According to mBJ, GeTiN2O (space group P21) (remark: doubtful) has a hole eff. mass (directional harmonic avg.) of 2.857 m₀.
According to PW91, a film, in (0001) orientation, of Mn3Ir (around 8 angstroms thick, outermost manganese swapped out for aluminum) has a computed energy band gap of 0.00 eV.
At the PET-OMAD-S (machine-learned potential) level, Ga2AlAs2Sb (space group I-4m2) shows a ΔEf of -0.27 eV atom⁻¹.
According to DFT-PBE, Ni2MnAl (space group P4/mmm, No. 123) has a computed energy band gap of 0.00 eV.
According to B3LYP, ordered Na0.5Li0.5Ta0.5Nb0.5O3 (space group C2, No. 5) (remark: doubtful: it includes the strain energy of another functional's geometry) has a mixing enthalpy with respect to C2 Li2TaNbO6 and C2 Na2TaNbO6 of -4.558 meV/atom.
At the DFT-PBEsol level, a film, in (001) orientation, of NiH (nickel hydride) (around 11 angstroms thick, outermost nickel swapped out for lithium) shows an electron work function of 3.08 eV.
At the DFT-PBEsol level, the (001) face of Sc2GaN3 (space group I4/mmm, No. 139) (film 13.2 angstroms in thickness) shows a surface energy per unit area of 1.07 J m⁻².
According to HSE06@PBE, the (001) face of CaZnF4 (space group I4_1/a, No. 88) (film 11.2 angstroms in thickness) has a computed energy band gap of 7.30 eV.
At the DFT-PBE level, Ta substituting for Ti (3-fold site) in Ti3W3Al2C4 (space group P-3m1) (1 in 12) shows a cell length a of 3.026 Å, a unit cell dimension c of 18.79 Å, an average distance from the dopant site to its 3 nearest neighbors of 2.130 Å and a relative change in volume per atom of 0.228 %.
According to DFT-PBE, a neutral Ge monovacancy (site 6 of 15) in ordered Ge0.9375Si0.0625 (space group P3m1, No. 156) (48 atoms per supercell) (remark: doubtful) has a total magnetic moment per cell of 0.480 μ_B and a highest spin magnetic moment among all atomic sites of 0.028 μ_B.
According to DFT (LDA), the (110) face of NiCuAl (space group F-43m, No. 216) (film 3.9 angstroms in thickness) has a computed energy band gap of 0.00 eV.
According to DFT (r2SCAN), the (11-20) surface of GeSi3C3Sn (space group P3m1) (6.7 Å film) has an E_vac − E_CBM of 4.13 eV.
At the HSE06@PBE level, a neutral P-on-Ga antisite in GaP (space group R-3m) (28-atom cell) shows a computed largest Eg near the Fermi energy of 0.768 eV and a computed HOMO-LUMO gap of 0.366 eV. Experimentally, undoped GaP (phase not stated) has a band gap of 2.25 eV (300 K, thermal band gap).
At the PBEsol+D3 level, a 2D sheet of ordered In0.75Ga0.25Se (remark: doubtful) shows an E_vac − E_CBM of 4.10 eV.
According to DFT-PBEsol, ordered ScAl0.5Ga1.5As3 (space group P31m, No. 157) has a cell volume per atom of 24.6 A^3/atom.
According to DFT-PBE, the (100) face of HfTiCSi (space group Pmn2_1, No. 31) (film 6.1 angstroms in thickness) has a N(E) within ~0.2 eV of EF of 0.842 states/eV per atom.